First-principles data

PBE0 run on Sc3Ga2Al3P8 (Cmm2), neutral Ga antisite on the P site (next to 2 Al, 1 Ga and 1 Sc), supercell size: 32 atoms finished: calculated largest spacing between adjacent energy levels near the Fermi level = 1.357 eV, calculated ε(lowest unoccupied) − ε(highest occupied) = 1.357 eV
PBEsol run on (11-20)-oriented CuPt-ordered GaP0.5As0.5 surface (R3m), 3.9 Å thick film finished: calculated smallest valence-to-conduction band gap at the same k-point = 1.854 eV; vs observed: GaP0.5As0.5 (alloy, F-43m): smallest direct gap 2.04 eV (polycrystal, 1e+17 carriers per cm³, 300 K, electroreflectance)
PET-OMat-S (machine-learned potential) run on SrAu6Ge (R-3m) finished: E_form = -0.28 eV per atom
LDA run on (10-10)-oriented Y4Zn3Al surface (R-3m), 7.2 Å thick film finished: calculated bandgap energy = 0.00 eV
HSE06 run on (010)-oriented Cu2ZnSnSeTe3 surface (Cm), 12.7 Å thick film finished: calculated smallest valence-to-conduction band gap at the same k-point = 1.104 eV
HSE06 run on Sc9Al3N2 (P-3m1), neutral N vacancy, 28-atom cell finished: mean density of states in a window of roughly ±0.4 eV centred on EF = 0.721 states/eV per atom
BEEF-vdW run on HfSe3 (P21/m), Ge substituting for Se (site 1 of 3), 1 in 24 finished: calculated ε(lowest unoccupied) − ε(highest occupied) = 0.000 eV
N12 run on Ti4MoNi (P4/mmm), neutral Mo antisite on the Ti site (next to 4 Mo, 1 Ni and 9 Ti), 24-atom supercell, elemental reference states (remark: doubtful: it includes the strain energy of another functional's geometry) finished: formation enthalpy = -0.30 eV
PBEsol run on ordered Hf0.5Ti0.5Al2 (F-43m), Ga replacing Al, on 1 of 32 sublattice sites finished: substitution energy E_sub = -0.11 eV
vdW-DF2 run on (100)-oriented SrIn2Bi surface (Pmmn), 7.3 Å thick film (remark: doubtful: it includes the strain energy of another functional's geometry) finished: surface energy γ = 0.34 J/m²
HSE06 run on TaW2MoAs6 (Cm) finished: mean density of states in a window of roughly ±0.4 eV centred on EF = 0.317 states/eV per atom
PET-OMAD-S (machine-learned potential) run on ordered ZnSnP0.5Sb0.5Bi (P1) finished: VRH shear modulus G = 19.10 GPa, VRH-averaged elastic modulus E = 50.27 GPa, maximum phonon frequency at Γ (simulation cell) = 325.9 cm^-1, ΔH_mix relative to Zn2Sn2PSb3 (C2) and Zn2Sn2PBi3 (C2) = 0.804 meV per atom, Poisson's ratio (Hill) = 0.316, isotropic aggregate VP = 3.293 km/s
r2SCAN run on (111)-oriented Se surface (Pm-3m), 12.9 Å thick film finished: surface energy γ = 0.32 J/m²; vs observed: Se (P3121): mean surface energy 0.291 J/m² (sessile drop)
HSE06 run on (001)-oriented LiBiF4 surface (I4_1/a), 11.2 Å thick film finished: calculated bandgap energy = 5.95 eV
r2SCAN run on Sc8Bi3SbS4 (Fmm2) finished: atomic volume = 22.4 Å³ per atom
HSE06 run on V, thin (0001)-oriented layer, around 11 angstroms thick, outermost vanadium swapped out for niobium finished: calculated bandgap energy = 0.00 eV